| formula | symmetry | case | method | remark | volume per atom [A^3/atom] |
|---|---|---|---|---|---|
| iron monosilicide (FeSi) | Fm-3m | - | LDA | not the ground state; doubtful | 12.0 |
| Os₃NiSb₃As₅ | Pm | -3% isotropic strain within the (001) plane | PBE | - | 18.2 |